Within DFT (LDA), SnWTe4 [P2/m, #10] (at a pressure of 4 GPa) is found to have a computed band gap E_g of 0.0 eV.